DFT-PBEsol gives the band of the symmetric C-H stretch of CH3 bonded to C (3 modes per cell) at the reacting site after the step N-H* + Hf(NEtMe)4 → N-Hf(NEtMe)3* + HNEtMe on β-Si3N4(0001) with 6.0 NH2 and 6.0 NH per nm² (1.5 nm² cell) (remark: not checked against measurements; the product may have lower forms) an IR intensity per cell with the field normal to the surface of 17 km/mol.
LAK with a full core hole on r2SCAN geometries predicts that an O atom (of a hydroxyl; neighbours Zn at 1.94 Å (which has 4 O), In at 2.15 Å (5 O), In at 2.30 Å (5 O); H at 1.016 Å; 1.02 Å from the defect) at interstitial H (charge +1; as a hydroxyl; nearest metals In at 2.5 Å, Ga at 2.5 Å, Zn at 2.5 Å, In at 2.5 Å and In at 3.0 Å) in amorphous InGaZnO4 (remark: such values missed their lab check; a learned potential made the glass) has a ΔE_onset (O K-edge XAS, relative to the same atom without the defect) of 1.99 eV and a centre-of-gravity shift of the O K-edge absorption spectrum with respect to the same atom in the defect-free cell of 0.94 eV.
a collision-limit estimate on r2SCAN-D4//PBE0-D3(BJ) predicts that the gas-phase reaction Ru(tfac)2 → Ru(tfac) + tfac (tfac: trifluoroacetylacetonato) (remark: not checked against measurements; a ground state's spin is unsure) has an upper-bound log10 k(p→∞) at 200 °C, with k in s⁻¹ of -29.7, an upper-bound log10 k(p→∞) at 300 °C, with k in s⁻¹ of -20.7 and an upper-bound log10 k(p→∞) at 400 °C, with k in s⁻¹ of -14.5.
DFT-r2SCAN gives Ca-Ta co-doped wurtzite GaN with 25% Ca and 12.5% Ta on the cation sites (unstressed single-domain crystal, disorder represented by a single Ga30Ca12Ta6N48 quasirandom cell) (remark: the same calculation in r2SCAN+rVV10 missed its lab check; functionals disagree widely) a piezoelectric strain coefficient d33 of 4.1 pm/V and a piezoelectric strain coefficient d33,f of a laterally clamped film, along c of 0.41 pm/V.